First-principles data

Within AM05, Pt2Mo-type MoNi2 (Immm) is found to have a calculated E_g of 0.00 eV.
Co1 Hg1 Mg2 Zn2 (C2/m) (lattice fixed to that of Mg2CoZn2Cu) was studied in HSE06, where its calculated E_g equals 0.00 eV.
Within HSE06, RhPdAs (F-43m) (on the lattice of RhNiAs) is found to have a calculated E_g of 0.00 eV.
Within HSE12s, O6 Pb1 Ru2 (P-31m) is found to have a calculated E_g of 0.00 eV.
Within r2SCAN+D3(BJ)-ATM, Mg1 S4 Se2 Zn5 (P3m1) ((0001) plane strained biaxially by -2%) is found to have a calculated E_g of 2.20 eV.
Within HSE06, PdAu2Zn2 (R-3m) (-1.5% biaxial strain in the (0001) plane) is found to have a calculated E_g of 0.00 eV.
Within HSE06, cubic double perovskite Sr2AlNbO6 (+4.5% uniaxial deformation along [111], cell otherwise fixed) is found to have a calculated E_g of 4.31 eV.
Within HSE06, ZrAlSe (P4/nmm) is found to have a calculated E_g of 0.00 eV.
Y3ZnAl3Si2 (P-62m) was studied in HSE06, where its calculated E_g equals 0.00 eV.
Within DSH, Ca1 F1 H2 Rb1 (P4/mmm) (+1.6% uniaxial deformation along [100], cell otherwise fixed) is found to have a calculated E_g of 6.18 eV.
Within GW (G0W0@HSE06), Al2 Ba1 Se6 Si1 (P1) ((010) plane strained biaxially by -1.2%) is found to have a calculated E_g of 3.86 eV.
Within r2SCAN+rVV10, LuHAt2 (P63/mmc) is found to have a calculated E_g of 2.84 eV.
Pb1 S1 Se1 Zn1 (P3m1) was studied in HSE06, where its calculated E_g equals 2.03 eV.
Ba2 Ca3 Ge1 (R-3m) was studied in AM05, where its calculated E_g equals 0.00 eV.
Within PBEsol+U, Cd1 Mn2 O6 Ti1 (R3) (lattice fixed to that of CdMn2SnO6) is found to have a calculated E_g of 1.20 eV.
AgCuIn2Te4 (I-42m) (+2% biaxial strain in the (001) plane, other dimensions held) was studied in B3LYP, where its calculated E_g equals 0.80 eV.